DFT results

amorphous InGaZnO4 (cooled at 3 K/ps), O atom (bonded to 2 In, 1 Ga and 1 Zn; 3.16 Å from the defect) at interstitial H (charge -1; as H on metal; nearest metals In at 1.9 Å, Zn at 1.9 Å, Zn at 2.5 Å, In at 3.2 Å and In at 3.3 Å); LAK on r2SCAN geometries (remark: such values missed their lab check; a learned potential made the glass; usually not the lowest form at this charge; includes a lasting rearrangement of the glass); ¹⁷O C_Q 1.79 MHz
amorphous multicomponent oxide with In, Ga and Zn cations in a mole ratio of 1:3:2, O atom (bonded to 2 Ga and 1 Zn; 2.63 Å from the defect) at an O vacancy (charge +2; the missing O was bonded to 2 In, 1 Ga and 1 Zn; nearest metals In at 2.1 Å, Ga at 2.2 Å, Zn at 2.5 Å, Zn at 3.6 Å and In at 3.6 Å); LAK on r2SCAN geometries (remark: such values missed their lab check; a learned potential made the glass); ¹⁷O C_Q -2.98 MHz
amorphous multicomponent oxide with In, Ga and Zn cations in a mole ratio of 4:2:3, O atom (bonded to 2 In and 2 Zn; 2.72 Å from the defect) at an O vacancy holding two H (charge +2; as one H on metal and a hydroxyl; the missing O was bonded to 3 In and 1 Zn; nearest metals In at 2.0 Å, Zn at 2.1 Å, In at 2.3 Å, In at 2.7 Å and Ga at 3.1 Å); r2SCAN meta-GGA (remark: such values missed their lab check; a learned potential made the glass); ¹⁷O C_Q 2.70 MHz; ηQ 0.32
amorphous ternary oxide containing gallium and zinc in a mole ratio of 1 to 1, O atom (bonded to 2 Ga and 1 Zn at 1.86 to 1.93 Å), defect-free, quenched sample 1; LAK on r2SCAN geometries (remark: such values missed their lab check; a learned potential made the glass); ¹⁷O C_Q 3.74 MHz
amorphous multicomponent oxide with In, Ga and Zn cations in a mole ratio of 1:3:6, O atom (neighbours Zn at 1.92 Å (which has 4 O), Zn at 2.00 Å (5 O), In at 2.02 Å (4 O); 2.41 Å from the defect) at an O vacancy holding one H (charge -1; as H on metal; the missing O was bonded to 1 Ga and 2 Zn; nearest metals Ga at 1.5 Å, Zn at 1.7 Å, Zn at 1.8 Å, Zn at 2.7 Å and Ga at 3.3 Å); LAK on r2SCAN geometries (remark: such values missed their lab check; a learned potential made the glass; metals trap two of the electrons, and in HSE06 such forms are almost never as stable as charge +1); ¹⁷O C_Q -4.69 MHz; ηQ 0.78
amorphous multicomponent oxide with In, Ga and Zn cations in a mole ratio of 2:1:1, O atom (bonded to 1 In, 1 Ga and 2 Zn at 1.89 to 2.14 Å), defect-free, quenched sample 6; r2SCAN with semicore states (remark: such values missed their lab check; a learned potential made the glass); ¹⁷O C_Q 4.41 MHz